Calculated properties

## WOF4 + HBr → W(OH)BrF4 (addition, gas phase)
ωB97X-D3(BJ) results
Hirshfeld (stockholder) charge of tungsten in the product: 0.87 e